Calculated properties

compound, method, remark, adsorption energy referenced to the isolated gas-phase atom (negative if bound) [eV]
single Ir adatom on Ir(111) with 1/4 ML of adsorbed Cl, RPBE, "the same calculation in r2SCAN+rVV10 missed its lab check on metal adatoms; the adatom is metastable, as it's lower once it enters or rearranges the surface; the added element's arrangement is assumed", -4.833